Compound & Symmetry & Functional & Result & measured \\
\hline
L10 CrPt & P4/mmm & r2SCAN & D$_{calc}$ 14.36 g/cm³; formation energy ΔE$_{cp}$ relative to the most competing phases -113 meV/atom; cohesive energy (E$_{coh}$) 5.06 eV atom⁻¹; total density of states (TDOS) at E$_{F}$ 0.55 per eV per atom & - \\
GaSm$_{3}$C & No. 221 & r2SCAN & D$_{calc}$ 7.15 g/cm³; formation energy ΔE$_{cp}$ relative to the most competing phases 17 meV/atom; total density of states (TDOS) at E$_{F}$ 0.25 per eV per atom & - \\
SnMgAg$_{2}$Te$_{4}$ & No. 82 & r²SCAN+rVV10 & D$_{calc}$ 5.46 g/cm³; formation energy ΔE$_{cp}$ relative to the most competing phases 35 meV/atom; cohesive energy (E$_{coh}$) 3.05 eV atom⁻¹ & - \\
pyrochlore lanthanum stannate & - & r2SCAN & D$_{calc}$ 6.75 g/cm³; formation energy ΔE$_{cp}$ relative to the most competing phases -120 meV/atom; cohesive energy (E$_{coh}$) 5.93 eV atom⁻¹ & - \\
Sn$_{2}$CaO$_{5}$ & No. 63 & r2SCAN & D$_{calc}$ 5.20 g/cm³; formation energy ΔE$_{cp}$ relative to the most competing phases 96 meV/atom; cohesive energy (E$_{coh}$) 4.99 eV atom⁻¹ & - \\
VCuP$_{2}$Se$_{6}$ & No. 1 & r²SCAN+rVV10 & D$_{calc}$ 4.76 g/cm³; formation energy ΔE$_{cp}$ relative to the most competing phases -6 meV/atom; cohesive energy (E$_{coh}$) 3.61 eV atom⁻¹ & - \\
MgB$_{4}$ (magnesium tetraboride) & No. 62 & r²SCAN+rVV10 & D$_{calc}$ 2.53 g/cm³; formation energy ΔE$_{cp}$ relative to the most competing phases -3 meV/atom; cohesive energy (E$_{coh}$) 5.58 eV atom⁻¹ & density = 2.495 g/cm³ (pycnometry) \\
W$_{2}$Ta & No. 69 & r2SCAN & D$_{calc}$ 18.44 g/cm³; formation energy ΔE$_{cp}$ relative to the most competing phases 51 meV/atom; cohesive energy (E$_{coh}$) 8.03 eV atom⁻¹; total density of states (TDOS) at E$_{F}$ 0.41 per eV per atom & - \\
Ca2Cu2Ga & Immm & r2SCAN & D$_{calc}$ 4.49 g/cm³; formation energy ΔE$_{cp}$ relative to the most competing phases -7 meV/atom; cohesive energy (E$_{coh}$) 3.26 eV atom⁻¹; total density of states (TDOS) at E$_{F}$ 0.42 per eV per atom & - \\
Mg2CdZnS4 & Pmn21 & r2SCAN & D$_{calc}$ 3.27 g/cm³; formation energy ΔE$_{cp}$ relative to the most competing phases 18 meV/atom; cohesive energy (E$_{coh}$) 3.49 eV atom⁻¹ & - \\
SnCdGeAsP & No. 1 & r²SCAN+rVV10 & D$_{calc}$ 5.72 g/cm³; formation energy ΔE$_{cp}$ relative to the most competing phases 82 meV/atom; cohesive energy (E$_{coh}$) 3.15 eV atom⁻¹ & - \\
Cu$_{5}$Ni & No. 65 & r2SCAN & D$_{calc}$ 9.28 g/cm³; formation energy ΔE$_{cp}$ relative to the most competing phases 14 meV/atom; cohesive energy (E$_{coh}$) 4.01 eV atom⁻¹; total density of states (TDOS) at E$_{F}$ 0.35 per eV per atom & - \\
CdHgSe$_{2}$ & No. 115 & r²SCAN+rVV10 & D$_{calc}$ 6.81 g/cm³; formation energy ΔE$_{cp}$ relative to the most competing phases 17 meV/atom; cohesive energy (E$_{coh}$) 2.34 eV atom⁻¹ & - \\
Mg$_{2}$Sr$_{2}$P$_{3}$ & No. 12 & r2SCAN & D$_{calc}$ 3.13 g/cm³; formation energy ΔE$_{cp}$ relative to the most competing phases 31 meV/atom; cohesive energy (E$_{coh}$) 3.61 eV atom⁻¹ & - \\
Mg$_{3}$Li$_{2}$Cl$_{8}$ & No. 12 & r²SCAN+rVV10 & D$_{calc}$ 2.29 g/cm³; formation energy ΔE$_{cp}$ relative to the most competing phases 12 meV/atom; cohesive energy (E$_{coh}$) 3.66 eV atom⁻¹ & - \\
LaBO3 & Pnma & r2SCAN & D$_{calc}$ 5.30 g/cm³; formation energy ΔE$_{cp}$ relative to the most competing phases -69 meV/atom; cohesive energy (E$_{coh}$) 7.07 eV atom⁻¹ & LaBO3 (high-temperature monoclinic, P21/m): density = 5.06 g/cm³ (directly measured density) \\